Simulation summary

When a neutral vacancy on the Cs sublattice in cesium hydride (P6$_{3}$/mmc) (36-atom supercell, Cs-rich conditions) is calculated with r²SCAN, the E$_{f}$ is 3.00 eV.
When a Ti-on-Au substitution in purple plague (AuAl$_{2}$) (1 out of 8) is calculated with r²SCAN, the mean distance between the dopant and its 8 nearest neighbours is 2.714 Å and the relative change in volume per atom is 1.365 %.
When Au substituting for Cu in Nb5Cu4Si4 (I4/m) (12.5% Au) is calculated with GGA-PBEsol, the density of states N(E) averaged over approximately E$_{F}$ ± 0.4 eV is 0.352 states/eV per atom.
We ran r²SCAN on a neutral vacancy on the Ta sublattice in Ta$_{2}$MoRh$_{9}$ (P4/mmm) (48-atom cell, μ$_{i}$ = μ$_{i}$(pure element)) and found that its E$_{f}$ is 4.02 eV.
When a (10-11)-oriented surface of Ni$_{3}$In$_{2}$ (P6$_{3}$/mmc) (8.5 Å thick layer) is calculated with r²SCAN, the mean nearest-neighbour distance is 2.494 Å, the slab thickness between the outermost nuclei is 7.848 Å and the smallest interatomic separation is 2.366 Å.
When a neutral vacancy on the Zn sublattice (14-fold site) in Rh$_{2}$AgZn$_{3}$ (Cmmm) (supercell size: 24 atoms) is calculated with HSE06, the density of states N(E) averaged over approximately E$_{F}$ ± 0.4 eV is 0.219 states/eV per atom.
When AgInP$_{2}$Se$_{6}$ (P-31c) is calculated with GW (G0W0 from r2SCAN), the calculated E$_{g}$^dir is 1.751 eV.
We ran PET-OMAD-S (machine-learned potential) on a (010)-oriented surface of CuGeSiP$_{3}$ (Cm) (5.6 Å thick layer) and found that its surface energy σ is 0.91 J/m2.
We ran GGA-PBEsol on the (110) surface of Sc4NiCu3 (P4/mmm) (11.2 Å film) and found that its surface energy σ is 1.44 J/m2.
When a (110)-oriented surface of ScCrO$_{4}$ (I4$_{1}$/amd) (7.2 Å thick layer) is calculated with r²SCAN, the calculated energy gap is 0.00 eV.
We ran HSE06 on a Si-on-As substitution in Cd$_{2}$Ge$_{2}$P$_{3}$As (C2) (1 out of 4) (remark: doubtful: it includes the strain energy of another functional's geometry) and found that its ΔE$_{sub}$ is 1.63 eV.
We ran LDA on a Ge-on-C substitution in Sc$_{2}$C$_{3}$N$_{6}$ (R-3c) (1 out of 12) (remark: doubtful: it includes the strain energy of another functional's geometry) and found that its ΔE$_{sub}$ is 2.35 eV.